F–Si(111) (one Si–F bond per top-layer atom), Al atom (in C2H6AlCl; bonded to 2 C and Cl, and to F of the surface) of reacted AlMe2Cl (turned into C2H6AlClF (with F from the slab, on Si)), surface coverage 0.87 nm⁻² by r2SCAN ΔSCF on r2SCAN+rVV10 geometries (remark: not checked against measurements; an idealized termination; other products may be lower) → Al 2p3/2 BE shift from the vapor-phase Me2AlCl value for Al with bonds to 2 C and Cl -0.84 eV, initial-state contribution to the Al 2p3/2 core-level shift relative to Al bonded to 2 C and Cl in gaseous AlMe2Cl 0.40 eV, Al 2p3/2 CLS final-state contribution (ref. Al bonded to 2 C and Cl, gaseous AlMe2Cl) -1.24 eV
clean Ti(0001) single-crystal surface, ordered monolayer of the amine C4H11N (R-NH2 → RNH2*, R = butyl), 3.85 molecules/nm², 2 per cell by rev-vdW-DF2 (remark: r2SCAN+rVV10's magnetism here may be an artefact; without spin, though the layer may be magnetic) → no. of gauche bonds in tails 0 per cell, average number of molecule–surface bonds 1 per molecule, average N–Ti bond length (molecule–surface) 2.23 Å